Computed values

According to TASK, N on C's site with added H near the interface of nitrided SiO2 on the polar faces of 4H-SiC (3.8 Å inside 4H-SiC at interface 1 with nitrided SiO₂ (Si face, (0001))) (remark: one site in one model; shallow levels aren't counted; its depth differs with its charge) has a stable charge state q at EF = EV (4H-SiC) of 2 e and a stable charge state for EF at the 4H-SiC conduction band minimum of 0.00 e.